Formula, Case, Theory, Remark, "d_min(H–Mo), adsorbate H to surface Mo [Å]"
atomic H coadsorbed with 14.3 preadsorbed O atoms per nm² on Mo(110), slab cell with a surface area of 1.12 nm², rev-vdW-DF2, "the layer rearranges into a higher form than its reference, and a lower one may exist; an adsorbed atom has sunk below the surface; the search may have missed a lower arrangement of the layer", 1.84